Computed values

GGA-PBEsol predicts that phosphorus incorporated on the germanium sublattice (next to 3 Ge and 1 Si) in Ge2Si3 (C2/m, no. 12) (1 in 12) has a substitution energy E_sub of 0.27 eV.
GGA-PBE predicts that KAgIn2Se2 (P-3m1, no. 164) has an a-axis length of 4.066 Å, a unit-cell parameter c of 11.48 Å, a calculated density of 5.402 g/cm^3, a nearest-neighbor distance averaged over all atoms of 2.925 Å and a shortest nearest-neighbor distance of 2.812 Å.
DFT-LDA predicts that Cs4Sb3As2P (Cm, no. 8) (remark: doubtful: it includes the strain energy of another functional's geometry) has a formation energy of -0.36 eV/atom.
GGA-PBE gives BaPI(010) (Cc, no. 9) (12.7 Å film) (remark: doubtful: the cells may differ in a second way, such as a distortion that only some of them made, so their differences needn't come from the stated change) a surface energy of -0.36 J/m².